Simulation summary

Mn2FeReO6 in R3 was studied in r²SCAN+U, where its E_form equals -1.83 eV/atom.
Within r²SCAN+rVV10, As3Au5Ge2 in P-1, triclinic is found to have a mean atomic volume of 20.5 A^3/atom.
O7RuSi2 in I4/m, tetragonal was studied in r²SCAN+rVV10, where its mean atomic volume equals 13.6 A^3/atom.
Ba3LiNb4O15Ru in Cm, monoclinic was studied in r²SCAN, where its shear modulus equals 58 GPa and its Young's modulus equals 149 GPa.